Computed values

When the Pd-Cu-Ag compound PdCu2Ag (P4/mmm) is calculated with DFT-LDA, the mean density of states in a window of roughly ±0.2 eV centred on EF is 0.273 states/eV per atom, the Fermi-surface average of vF is 8.599 10⁵ m/s, the modulus of rigidity (Hill average) is 52.30 GPa, the Hill-averaged Young's modulus is 143.1 GPa, the single-crystal elastic constant C11 is 248.2 GPa and the single-crystal elastic constant C12 is 130.0 GPa.
When magnesium zinc silicide (MgZnSi) (P63/mmc) is calculated with DFT-LDA, the mean density of states in a window of roughly ±0.2 eV centred on EF is 0.229 states/eV per atom.